wurtzite ZnO with Be on 8.33% of the cation sites, (0001) film at +3% biaxial strain, one quasi-random Zn44Be4O48 cell, lowest unconstrained path found for polarization reversal in 48 formula units by r2SCAN (remark: not checked against measurements) → polarization switching barrier 45.8 meV per formula unit
Ge, Si-P pair (SiGe–PGe), at the measured lattice, charge +1, C3v symmetry, local vibrational mode: the 2nd highest of 3, 2-fold degenerate by RPBE → harmonic wavenumber for a supercell of 64 lattice sites with single-k-point sampling 385 cm⁻¹
GaN, vacancy-Zn pair (VGa–ZnGa), net spin 1 μB at charge +1 and 0 μB at charge 0 by r²SCAN + one-dimensional multiphonon theory with HSE06 coupling (remark: the same atoms are lower as another defect; from an extrapolated curve; such values missed their lab check badly, and real capture can be far faster) → direct nonradiative multiphonon hole capture cross section at T = 300 K, initial charge state 0 3.1e-15 cm²
θ-Al₂O₃, Hf-F pair (HfAl–FO), in its lowest form at each charge by HSE06 (remark: not checked against measurements) → hydrostatic strain-induced shift in formation energy for charge state q = 0 at ΔV/V = -1.5% 258 meV, hydrostatic strain-induced shift in formation energy for charge state q = 0 at ΔV/V = +1.5% -256 meV, strain-induced shift in formation energy under -2% in-plane biaxial strain on (001), charge state q = 0 577 meV, strain-induced shift in formation energy under +2% in-plane biaxial strain on (001), charge state q = 0 -566 meV, formation energy relative to the unstrained crystal at -1% strain under [100] uniaxial stress, defect charge 0 102 meV, formation energy relative to the unstrained crystal at +1% strain under [100] uniaxial stress, defect charge 0 -99 meV